Simulation summary

Crystal	System	Functional	Remark	¹⁷O C_Q [MHz]	Asymmetry η$_{Q}$ of the quadrupole coupling tensor
amorphous InGaZnO4 (cooled at 3 K/ps)	O atom (bonded to 2 In, 1 Ga and 1 Zn at 2.01 to 2.26 Å), defect-free, quenched sample 3	DFT (r2SCAN)	such values missed their lab check; a learned potential made the glass	-2.22	0.09